With r2SCAN+rVV10//rev-vdW-DF2, we obtain for the reaction cyclo[CCCH2CH2CCCHCH]* + O* → cyclo[CCCH2CHCCCHCH]* + OH* on Ir(100) (remark: the same calculation in rev-vdW-DF2 missed its lab check) a ΔE‡ from the separately adsorbed reactants of 1.20 eV. With rev-vdW-DF2, we obtain for the reaction Rh(cod)(Cp)* + O* → Rh(cyclo[CCHCHCHCH])(cod)* + OH* on Rh(100) (cod: 1,5-cyclooctadiene) (remark: this method missed its lab check) a ΔE‡ from the separately adsorbed reactants of 0.83 eV.